| compound | symmetry | functional | shear modulus [GPa] | Young modulus [GPa] |
|---|---|---|---|---|
| ordered Ta0.5Nb0.5O | R-3m | r2SCAN | 167 | 416 |